Computed values

Compound & Space group & System & Functional & Cubic anharmonic force as a percentage of the harmonic force at classical thermal displacements & Percent of heat-carrying phonon scattering due to four-phonon processes & Coherence contribution to lattice thermal conductivity in percent \\
\hline
BaIn$_2$Te$_4$ & P4/nbm & at 300 K & r²SCAN+rVV10 & 21 & 9 & 5 \\
painite (CaAl$_9$ZrO$_{15}$(BO$_3$)) & - & at 300 K & r²SCAN & 11 & 4 & 16 \\